Calculated properties

HISS predicts that substitutional tin (Sn_Zn) near the interface in an amorphous Al$_{2}$O$_{3}$-on-InGaZn$_{4}$O$_{7}$ stack, both layers amorphous (0.3 Å into the amorphous InGaZn4O7 from interface 1) (remark: one site in one model; one charge is only metastable; the glass itself may hold the carrier; the same calculation in HSE06 missed its lab check) has a (+2/+1) charge transition level above the VBM of amorphous InGaZn$_{4}$O$_{7}$ of 3.49 eV. HISS predicts that an O vacancy with added NH near the interface of amorphous HfO2 on amorphous InGaZn4O7 (0.2 Å into the amorphous HfO2 from interface 1) (remark: one site in one model; a metastable level in HSE06; the glass itself may hold the carrier; the passivant doesn't stay bonded at the defect; includes a wider rearrangement of the stack; the same calculation in HSE06 missed its lab check) has a (+3/+2) charge transition level above the VBM of amorphous InGaZn$_{4}$O$_{7}$ of 2.90 eV and a (+2/+1) charge transition level above the VBM of amorphous InGaZn$_{4}$O$_{7}$ of 3.35 eV.